Compound & System & Functional & Remark & Uncorrected energy cost of removing oxygen from the stoichiometric interface, with O$_2$ at 0 K as reference [eV per O removed] \\
\hline
orthorhombic (Pca2_1) HfO$_2$(001) ferroelectric capacitor with W(110) electrodes at zero bias & 8 cation planes thick, bcc W strained to fit the film, abrupt single-domain model, polarization counted from cubic fluorite, with 1 O removed for each outermost cation at its top interface, polarized away from the top interface & PBEsol with a finer k-mesh on r2SCAN+rVV10 geometries & not checked against measurements; includes any change in the interface's reconstruction & 4.23 \\